DFT results

YCo2Sb2 (#139) by r²SCAN → reflectance (450 nm) 43 %, reflectance (550 nm) 46 %, reflectance (633 nm) 45 %, reflectance (650 nm) 45 %
Pt7Ge2Sb (I4/mmm) by r²SCAN → reflectance (450 nm) 54 %, reflectance (550 nm) 58 %, reflectance (633 nm) 64 %, reflectance (650 nm) 65 %
PtRhTe6 (#148) by r²SCAN+rVV10 → reflectance (450 nm) 64 %, reflectance (550 nm) 64 %, reflectance (633 nm) 62 %, reflectance (650 nm) 62 %
Y3ZnC3 (#51) by r²SCAN+rVV10 → reflectance (450 nm) 32 %, reflectance (550 nm) 33 %, reflectance (633 nm) 39 %, reflectance (650 nm) 40 %
TaMn2Al5 (#139) by r²SCAN → reflectance (450 nm) 51 %, reflectance (550 nm) 53 %, reflectance (633 nm) 55 %, reflectance (650 nm) 55 %
La4Pd2In5 (#10) by r²SCAN → reflectance (450 nm) 47 %, reflectance (550 nm) 53 %, reflectance (633 nm) 57 %, reflectance (650 nm) 58 %
Mg2Ni2Al (C2/c) by r²SCAN → reflectance (450 nm) 55 %, reflectance (550 nm) 58 %, reflectance (633 nm) 61 %, reflectance (650 nm) 62 %
KHf2Te4 (#12) by r²SCAN+rVV10 → reflectance (450 nm) 18 %, reflectance (550 nm) 27 %, reflectance (633 nm) 34 %, reflectance (650 nm) 36 %
BaCu3 (R-3m) by r²SCAN → reflectance (450 nm) 53 %, reflectance (550 nm) 50 %, reflectance (633 nm) 58 %, reflectance (650 nm) 58 %
Y8AsTe4Se3 (#166) by r²SCAN+rVV10 → reflectance (450 nm) 18 %, reflectance (550 nm) 28 %, reflectance (633 nm) 47 %, reflectance (650 nm) 51 %
TaMn2B4 (Immm) by r²SCAN → reflectance (450 nm) 49 %, reflectance (550 nm) 54 %, reflectance (633 nm) 56 %, reflectance (650 nm) 56 %
Ba2Pt4SnGe3 (#115) by r²SCAN → reflectance (450 nm) 47 %, reflectance (550 nm) 60 %, reflectance (633 nm) 60 %, reflectance (650 nm) 60 %